First-principles data

r2SCAN+U gives Bi5Fe2O12 (space group C2/m) a formation energy from the elements of -1.3 eV atom⁻¹.
r2SCAN with HSE06 band edges predicts that Ca vacancy in two-layer pseudowollastonite (CaSiO3) (space group C2/c) (site 4c at 0.25 0.25 0) (remark: further charges may be stable) has a ZPL position for electron capture by a center of charge -1 of 4.21 eV, a relaxation energy E_rel (electron capture, initial charge -1) of 1.67 eV, a mean phonon energy of the q → q − 1 electron-capture transition with q = -1 of 70 meV, a lower limit of the Huang-Rhys parameter for electron capture at q = -1 of 23.9, a classical electron capture barrier ΔEb (initial charge -1) of 0.97 eV and a vertical emission energy for radiative electron capture by the -1 state of 2.55 eV.
r2SCAN+rVV10 predicts that C11H9CeN2O7 (space group P-1) has a net magnetic moment of the monolayer of 1 μB per formula unit, a monolayer thickness t (top to bottom atomic plane) of 11.71 Å, a centre-to-centre layer separation in the crystal of 8.76 Å and a shortest interlayer contact distance d_min of 1.70 Å.
r2SCAN meta-GGA predicts that wurtzite-derived magnesium germanium nitride has a cell volume per atom of 12 Å^3/atom.
HSE06 hybrid DFT gives La on Zr's site next to Y on Hf's site in HfZrO4 (space group Pc) (an ordered alloy) a metastable acceptor level (0/−1) above Ev of 1.32 eV, a metastable acceptor level (0/−1) below Ec of 4.26 eV, a metastable double acceptor level (−1/−2) above Ev of 0.83 eV and a metastable double acceptor level (−1/−2) below Ec of 4.75 eV.
r2SCAN with HSE06 band edges predicts that a Se dopant on a P site (SeP) in pyrite platinum diphosphide (remark: further charges may be stable) has a number of unpaired electrons (q = +1) of 0.00 and a number of unpaired electrons (q = 0) of 1.
r2SCAN meta-GGA gives the (11-20) surface plane of Ba7Al(BO3)6 (space group R-3) (terminated by half a layer of O, with Ba beneath) a surface energy of 0.8 J m-2.
r2SCAN+rVV10 predicts that the (110) surface plane of Ba2SnS4 (space group P2_1/c) (Ba-terminated, with S beneath) has a vertical relaxation of surface barium (negative towards the centre of the slab) of -0.34 Å.